* AgZnInTe3 (space group #8): DFT-LDA E_f -0.2 eV per atom
* Co2MnAl4 (space group I4mm): MACE-MPA-0 (machine-learned potential) (remark: not the ground state; doubtful: it relaxed to a cell whose proportions differ from the given one's by over 8%) bulk modulus 95 GPa
* MnIrO4 (space group #26): rVV10 net magnetization 0.4 μ_B/atom
* UAuP2 (space group #139): DFT-LDA volume 17 Å³ per atom
* NiCu10Al3 (space group #156): PET-OMat-S (machine-learned potential) E_f 0.0 eV per atom
* MgAsP (space group #33): DD-RSH-CAM theoretical E_gap 2.1 eV
* NaAgTa2N4 (space group #1): DFT (r2SCAN) CBM effective mass 0.59 m_e
* BaSrPt2Ga3 (space group #8): DFT (r2SCAN) avg. NN distance at the Ga site (6 neighbors) 2.713 angstrom
* AgCu (space group #123): BEEF-vdW (remark: without LO-TO splitting) ω_max(Γ) 184 cm-1
* Ba2Fe2OSe2F2 (space group I4/mmm): DFT-LDA (remark: doubtful: it includes the strain energy of another functional's geometry) E_f -2.1 eV per atom
* MoSi2 (space group P4/mmm), on the lattice of FeSi2: MVS D(E) averaged from about 0.2 eV below to about 0.2 eV above EF 0.568 states/eV per atom, average Fermi velocity 4.020 10⁵ m/s
* Cu2BiSbS2H4 (space group #38): DFT (PBEsol) volume 16 Å³ per atom
* NiAgSn6 (space group #143): DFT (r2SCAN) volume 24 Å³ per atom
* Hf3TiRh4Si4 (space group Pm): DFT (PBEsol) volume 15 Å³ per atom
* Mg2Be2ZnTe5 (space group #160): DFT (PBEsol) volume 22 Å³ per atom
* Sc2Rh4Cu2B (space group I4/mmm): r2SCAN+SOC theoretical E_gap 0.0 eV